Computed values

* amorphous In-Zn mixed oxide with a molar In-to-Zn ratio of 1:1, metal atom (of those within 4 Å) whose 1s level changes most at interstitial H (charge +1): DFT (r2SCAN) (remark: such values missed their lab check; a learned potential made the glass; some sites aren't minima in HSE06; some sites include a lasting rearrangement of the glass) absolute ⁶⁷Zn C_Q (mean of 14 sites where that metal is Zn) 27.6 MHz, minimum magnitude of the ⁶⁷Zn quadrupolar coupling constant C_Q over 14 sites where that atom is Zn 10.4 MHz, upper end of the range of ⁶⁷Zn C_Q magnitudes across 14 sites occupied by zinc 53.9 MHz, 1σ spread in the magnitude of C_Q(⁶⁷Zn) across 14 Zn sites 12.7 MHz
* amorphous Ga-Zn mixed oxide with a molar Ga-to-Zn ratio of 1:5, metal with a share of the trapped electrons at an O vacancy (charge 0): HSE06 on r²SCAN geometries (remark: such values missed their lab check; a learned potential made the glass; some sites include a lasting rearrangement of the glass) absolute ⁶⁷Zn C_Q (mean of 34 sites where that metal is Zn) 24.0 MHz, minimum magnitude of the ⁶⁷Zn quadrupolar coupling constant C_Q over 34 sites where that atom is Zn 10.7 MHz, upper end of the range of ⁶⁷Zn C_Q magnitudes across 34 sites occupied by zinc 60.8 MHz, 1σ spread in the magnitude of C_Q(⁶⁷Zn) across 34 Zn sites 12.0 MHz, ⟨abs(C_Q)⟩ of ⁶⁷Zn over 6 sites bonded to 2 O 41.9 MHz, ⟨abs(C_Q)⟩ of ⁶⁷Zn over 28 sites bonded to 3 O 20.2 MHz
* amorphous In-Ga-Zn oxide (In:Ga:Zn = 1:2:1), metal with a share of the trapped electrons at interstitial H (charge -1; with two electrons trapped on metals): HSE06 on r²SCAN geometries (remark: such values missed their lab check; a learned potential made the glass; some sites may ionize in a larger cell; some sites include a lasting rearrangement of the glass; most sites are probably less stable than at charge +1) absolute ⁶⁷Zn C_Q (mean of 10 sites where that metal is Zn) 24.0 MHz, minimum magnitude of the ⁶⁷Zn quadrupolar coupling constant C_Q over 10 sites where that atom is Zn 14.2 MHz, upper end of the range of ⁶⁷Zn C_Q magnitudes across 10 sites occupied by zinc 37.2 MHz, 1σ spread in the magnitude of C_Q(⁶⁷Zn) across 10 Zn sites 8.0 MHz
* amorphous oxide with a metal composition of In:Ga:Zn = 5:1:6, nearest metal to an H on metal at an O vacancy holding one H (charge -1; with two electrons trapped on metals): LAK on r²SCAN geometries (remark: such values missed their lab check; a learned potential made the glass; most sites may ionize in a larger cell; some sites aren't minima in HSE06; some sites include a lasting rearrangement of the glass; most sites are probably less stable than at charge +1) absolute ⁶⁷Zn C_Q (mean of 13 sites where that metal is Zn) 18.8 MHz, minimum magnitude of the ⁶⁷Zn quadrupolar coupling constant C_Q over 13 sites where that atom is Zn 7.0 MHz, upper end of the range of ⁶⁷Zn C_Q magnitudes across 13 sites occupied by zinc 29.3 MHz, 1σ spread in the magnitude of C_Q(⁶⁷Zn) across 13 Zn sites 6.0 MHz